* Pd3Te, (110) surface slab, about 14 Å thick, with Zr for the outermost Pd: DFT-PBEsol (remark: doubtful: the cells may differ in a second way, such as a distortion that only some of them made, so their differences needn't come from the stated change) density of states within about 0.2 eV of the Fermi level 0.512 states/eV per atom